crystal & system & theory & remark & ΔE$_{diss}$(0 K) [eV] \\
\hline
gas-phase dissociation ZrCpBr2⁻ → ZrBr2 + Cp⁻ & - & ωB97M-V//ωB97X-D3(BJ) & not checked against measurements; a ground state's spin is unsure & 4.15 \\
the gas-phase dissociation SiMeBr3⁻ → SiBr3 + CH3⁻ & - & ωB97M-V//ωB97X-D3(BJ) & not checked against measurements & 4.58 \\
removal of one neutral fluorine atom from gaseous POF$_{3}$⁻ to leave POF$_{2}$⁻ & - & ωB97M-V//ωB97X-D3(BJ) & not checked against measurements & 2.83 \\
the gas-phase dissociation Ru(allyl)Br(CO)3⁻ (rearranged) → Ru(allyl)(CO)3 + Br⁻ & - & ωB97M-V//ωB97X-D3(BJ) & not checked against measurements & 0.80 \\
gas-phase dissociation isoprene⁺ → CH2CHC(CH2)2 + H⁺ & parent molecule: 2-methyl-1,3-butadiene & ωB97M-V//ωB97X-D3(BJ) & not checked against measurements & 8.72 \\
gas-phase dissociation TiCl3(NEtMe)⁺ → TiCl3 + NEtMe⁺ (rearranged) & - & ωB97M-V//ωB97X-D3(BJ) & not checked against measurements; the ion is at best metastable & -0.56 \\
the gas-phase dissociation Ru(C6H6)(cod)⁺ → Ru(cod) + C6H6⁺ & cod: 1,5-cyclooctadiene & ωB97M-V//ωB97X-D3(BJ) & not checked against measurements & 5.52 \\
Cl loss from MoClBr$_{4}$⁺ to give MoBr$_{4}$⁺ in the gas phase & - & ωB97M-V//ωB97X-D3(BJ) & not checked against measurements; unsure, as CCSD(T) disagrees; a ground state's spin is unsure & 1.14 \\
SH⁻ loss from Ge(SH)$_{3}$⁻ to form Ge(SH)$_{2}$ in the gas phase & - & ωB97M-V//ωB97X-D3(BJ) & not checked against measurements & 1.89 \\
reaction VH$_{2}$⁺(g, rearranged) → VH(g) + H⁺(g) & - & ωB97M-V//ωB97X-D3(BJ) & not checked against measurements & 9.18 \\
gas-phase dissociation GeH2(thf)⁻ (in loosely held pieces) → GeH(thf) + H⁻ & thf: tetrahydrofuran & ωB97M-V//ωB97X-D3(BJ) & not checked against measurements & 2.82 \\
the gas-phase dissociation ZrF(OH)⁻ → Zr(OH) + F⁻ & - & ωB97M-V//ωB97X-D3(BJ) & not checked against measurements & 4.11 \\